First-principles data

| Formula | Symmetry | Case | Functional | Remark | Result |
|---|---|---|---|---|---|
| ordered Hf0.5Zr0.5NiCuAl | P3m1 | SL with (m, n) = (1, 1) | DFT (PBEsol) | - | density of states within about 0.4 eV of the Fermi level 0.506 states/eV per atom |
| ordered ZrTe0.5Se0.5 | Pmc2_1 | - | vdW-DF-cx | - | density of states within about 0.4 eV of the Fermi level 0.440 states/eV per atom |
| CaMgSbI | - | freestanding sheet, parallel bilayer, I-on-Ca stacking | HSEsol | - | electron affinity 3.6 eV |
| Ti2Co4CuRh intermetallic | P4/mmm | SL with (m, n) = (2, 2) | DFT (r2SCAN) | doubtful | volume 12 Å³/atom |
| MnNiS2 | P-4m2 | - | hybrid DFT (HSE06) | - | density of states within about 0.4 eV of the Fermi level 0.303 states/eV per atom |
| LaRh2Si2O | I4/mmm | - | DFT (r2SCAN) | - | density 7.219 g/cm³; mean distance to the nearest neighbour 2.131 Å; lattice constant a 4.066 Å; lattice constant c 11.60 Å |
| TiPt4 intermetallic | R-3m | - | r²SCAN+rVV10 | - | density of states within about 0.4 eV of the Fermi level 0.984 states/eV per atom |
| ZnCdTi2O6 | R3 | 2 + 2 superlattice | WC | doubtful: it includes the strain energy of another functional's geometry | formation energy -2.5 eV/atom |
| VCrPt2 intermetallic | P4/mmm | SL with (m, n) = (1, 1) | MACE-MPA-0 (machine-learned potential) | - | bulk modulus 191 GPa |
| ordered Sc0.5Al0.5N | Pmc2_1 | - | DFT (r2SCAN) | doubtful: it relaxed to a cell whose proportions differ from the given one's by over 8% | hole mass (harmonic mean over directions) 1.202 m_e; median energy of the optical transitions 7.009 eV |
| ordered NbSe0.5S0.5 | Pmm2 | SL with (m, n) = (4, 4) | DFT (PBEsol) | - | formation energy -0.9 eV/atom |
| delafossite CuAlO2 | R-3m | - | optB86b-vdW | doubtful: it includes the strain energy of another functional's geometry | formation energy -2.3 eV/atom |
| HfZr2Rh3 intermetallic | Immm | - | OFR2 | doubtful: it includes the strain energy of another functional's geometry | formation energy -0.9 eV/atom |
| calcium indium sulfide (Ca2In2S5) | - | freestanding sheet, parallel bilayer, S-on-In stacking | r²SCAN+D3(BJ) | - | binding energy of the two layers 0.279 J/m² |
| RuIrNi4Al2C | P4mm | 1 + 1 superlattice | DFT (r2SCAN) | - | density 9.426 g/cm³; mean distance to the nearest neighbour 2.182 Å; lattice constant a 3.741 Å; lattice constant c 7.479 Å; mean distance from Ir to its nearest neighbour 1.996 Å; mean distance from Ru to its nearest neighbour 1.904 Å |
| GeZrO3 | R3m | - | hybrid DFT (HSE06) | - | calculated band gap 4.7 eV |